DFT results

At the RPBE on r²SCAN geometries level, Zr-site W in amorphous Ru50Zr50 (mean value over the sites sampled) (remark: not checked against measurements; a learned potential made the glass; only 1 site gave a value) shows a substitutional defect formation energy (bulk W and bulk Zr reservoirs) of 1.60 eV.